At the r2SCAN+rVV10 level, Ca2SnS4 (Fd-3m) shows a volume per atom of 24.9 Å3/atom.
According to DFT-r2SCAN, orthorhombic N4Ta2Zn (Ima2) has a net magnetization of 0.00 μB/atom.
At the DFT-r2SCAN level, tetragonal N2ThTi6 (I4/mmm) shows a volume per atom of 15.4 Å3/atom.
According to DFT-r2SCAN, hexagonal ordered Sn0.5Ge0.5 (P6_3mc) has a theoretical density of 5.53 g/cc, an E_coh per atom of 3.52 eV per atom and an electronic density of states at the Fermi level N(E_F) of 0.01 per eV per atom.
At the r2SCAN+rVV10 level, trigonal NiSb2Te5 (P3) shows a formation enthalpy of -0.12 eV per atom.
At the DFT-r2SCAN level, trigonal HRu3 (P-3m1) shows a net magnetization of 0.00 μB/atom.
At the DFT-r2SCAN level, tetragonal CuV (P4/mmm) shows a largest local moment of 2.08 μ_B, a volume magnetization μ_0M of 0.00 T, an absolute spin polarisation at the Fermi level of 0.00 % and an energy advantage of parallel spin alignment over the best alternative arrangement of -178 meV per magnetic atom.
At the DFT-r2SCAN level, VNiB (Cmcm) shows a theoretical density of 7.04 g/cc, a ΔE vs. competing phases of 43 meV/atom, an E_coh per atom of 5.75 eV per atom and an electronic density of states at the Fermi level N(E_F) of 0.61 per eV per atom.
According to DFT-r2SCAN, hexagonal AlB4C4Li (P6_3mc) has a volume per atom of 9.2 Å3/atom.
At the r2SCAN+U level, monoclinic AlCu2FeO5 (P2/c) shows a largest local moment of 3.85 μ_B, a volume magnetization μ_0M of 0.00 T and an energy advantage of parallel spin alignment over the best alternative arrangement of -117 meV per magnetic atom.
According to DFT-r2SCAN, orthorhombic LaMoSr (Pbcm) has a largest local moment of 0.21 μ_B, a volume magnetization μ_0M of 0.03 T and an absolute spin polarisation at the Fermi level of 1 %.
At the DFT-r2SCAN level, tetragonal AlAs2Cl2Cu9Li4 (P4mm) shows a formation enthalpy of -0.63 eV per atom.
According to DFT-r2SCAN, cubic Mn4MoTa3 (Im-3m) has a shear modulus μ of 125 GPa and an E of 324 GPa.
At the r2SCAN+rVV10 level, AuTiS2 (R-3m) shows a formation enthalpy of -1.06 eV per atom.
At the DFT-r2SCAN level, the (001) surface of RbAu (Cmcm) shows a γ_surf of 0.23 J m-2.
According to the RPA on the rivals' mixture (on r2SCAN's orbitals), BiSnF5 (P21/c) has an energy relative to the competing phase assemblage in the random-phase approximation of 19 meV/atom.
At the DFT-r2SCAN level, a rhombohedral CuIr7Th4(11-20) slab (R-3m) shows a γ_surf of 1.77 J m-2.
At the DFT-r2SCAN level, trigonal AlGa3O3 (P-3) shows a theoretical density of 5.11 g/cc, a ΔE vs. competing phases of 364 meV/atom, an E_coh per atom of 4.52 eV per atom and an electronic density of states at the Fermi level N(E_F) of 0.11 per eV per atom.
At the DFT-r2SCAN level, HfNbSi2 (P1) shows a formation enthalpy of -0.65 eV per atom.
According to r2SCAN+D4, hexagonal Ge2Sb2Te5 has a theoretical density of 6.17 g/cc, a ΔE vs. competing phases of 30 meV/atom and an electronic density of states at the Fermi level N(E_F) of 0.05 per eV per atom. When it is measured, the density is 6.35 g/cm³ (trigonal, single crystal, X-ray density).
According to r2SCAN+U, cubic CuFe3O6 (Ia-3) has a theoretical density of 5.29 g/cc and a ΔE vs. competing phases of 46 meV/atom.
At the r2SCAN+U level, rhombohedral B2CuFeO6 (R-3) shows a net magnetization of 0.30 μB/atom.
According to r2SCAN+U, NiSc3O6 (P1) has a formation enthalpy of -3.16 eV per atom.
At the r2SCAN+U level, monoclinic B2O4V (C2/c) shows a compression modulus of 203 GPa.